Calculated properties

According to GGA-PBEsol, SnWO₅ in No. 6 (-0.75% biaxial strain in the (001) plane) has a calculated minimum direct energy gap of 0.942 eV.

According to PBEsol+D3(BJ), ordered Mg₀.₅Zn₀.₅Te in No. 160 has a calculated minimum direct energy gap of 1.316 eV.

At the HSE06@PBE level, calcium diiodide in No. 58 (+1.6% uniaxial strain along [010]) shows a calculated minimum direct energy gap of 4.579 eV.

According to GGA-PBE, sodium lanthanum oxide in No. 166 has a calculated minimum direct energy gap of 4.457 eV.

At the r²SCAN level, K₆Si₂O₇ in No. 14 (at 4 GPa) shows a calculated minimum direct energy gap of 4.675 eV.

According to GGA-PBEsol, ordered Sc₀.₈Al₀.₂N in No. 71 (remark: doubtful: the gap is so narrow that the bands may be crossed or inverted) has a calculated minimum direct energy gap of 0.720 eV.

At the r²SCAN level, ZrSn₃S₈ in No. 166 (-0.75% biaxial strain in the (0001) plane) shows a calculated minimum direct energy gap of 1.036 eV.

According to HSE, ordered Sr₀.₅Ca₀.₅O in No. 187 has a calculated minimum direct energy gap of 4.990 eV.